Simulation summary

Compound	Space group	Theory	Result
Nb5Ge4	No. 62	DFT (r2SCAN)	shear modulus 73 GPa; Young's modulus 192 GPa
Sr2ZnO3	No. 15	derived from HSE06, and from the study of doping limits (r2SCAN, against HSE06's band edges)	span between the two doping limits 3.14 eV
AgAu2TaTe4	Pma2	r2SCAN+rVV10	density 8.07 g/cm³; energy above competing phases 9 meV/atom; cohesive energy 3.80 eV/atom
Sc15VFeRu8Pt7(10-11) surface	No. 160	DFT (r2SCAN)	surface energy 1.90 J/m²
WCo5NiAl	No. 123	DFT (r2SCAN)	density 10.21 g/cm³; energy above competing phases 119 meV/atom; cohesive energy 5.03 eV/atom; states at Fermi level 0.50 per eV per atom
CrGeO5	No. 85	r2SCAN+rVV10	magnetic moment 0.00 μB per atom
Tl3InO6	No. 206	hybrid DFT (HSE06)	formation energy -0.85 eV per atom
Nb2TeBr3	No. 2	r2SCAN+D4	bulk modulus 29 GPa
ordered Ba2.5Sr0.5Fe2O6	No. 65	r2SCAN+U	magnetic moment 0.00 μB per atom
Y2ZnTe4	No. 62	hybrid DFT (HSE06)	volume 33.9 Å³ per atom
Ho8Mg5Ni6	No. 127	DFT (r2SCAN)	density 7.12 g/cm³; energy above competing phases 57 meV/atom; states at Fermi level 0.69 per eV per atom
MoGa6Al7Sb6As7O	P1	r2SCAN+rVV10	calculated band gap 0.14 eV
LiBeGa4SbAs4	I-4	HSEsol	calculated least direct gap 1.73 eV; calculated band gap with spin-orbit coupling 1.43 eV; density 5.20 g/cm³; energy above competing phases 56 meV/atom
LaBi10CuTa4O28	No. 1	HSEsol	formation energy -1.86 eV per atom
BeB2O4(13-41) surface	No. 148	DFT (r2SCAN)	surface energy 1.50 J/m²
Ba3Sr3Be2O8	C2	DFT (r2SCAN)	formation energy -2.91 eV per atom
KMnO2	No. 63	r2SCAN+U	magnetic moment 0.00 μB per atom
PbFCl-type LaSF(111) surface	-	DFT (r2SCAN)	surface energy 0.72 J/m²
FeB2	No. 62	DFT (r2SCAN)	formation energy 0.03 eV per atom
Cu5Sn4	Imm2	DFT (r2SCAN)	formation energy 0.04 eV per atom
GaTaTe(001) surface	No. 129	DFT (r2SCAN)	work function 4.39 eV
Y5V2O12	No. 2	r2SCAN+U	largest atomic moment 0.40 μB; magnetisation 0.00 T; lead of parallel spins over the best other order -4 meV per magnetic atom
Nb16Co16AlGe12Si3	No. 217	DFT (r2SCAN)	calculated band gap 0.00 eV
W2Ge	No. 123	DFT (r2SCAN)	formation energy 0.09 eV per atom